crystal, space group, case, theory, remark, result
(10-10) trigonal Pt3Ag2 surface, "P-3m1, no. 164", slab thickness = 9.5 Å, PBEsol, -, WF 4.95 eV
(100) tetragonal KInTe2 surface, "I4/mcm, no. 140", slab thickness = 4.3 Å, HSE06, -, surface energy γ 0.15 J/m²
cubic Ba3Bi4O12, "Im-3, no. 204", "neutral bismuth vacancy (VBi), pure-element reservoirs, 38-atom supercell", rev-vdW-DF2, doubtful: it includes the strain energy of another functional's geometry, ΔE_f 6.32 eV
tetragonal Sr4YSe5, "I4/m, no. 87", "tellurium atom occupying a selenium lattice site (TeSe) (next to 4 Sr and 2 Y), 1/15 substitution", r2SCAN, -, DOS near E_F (about ±0.4 eV) 0.269 states/eV per atom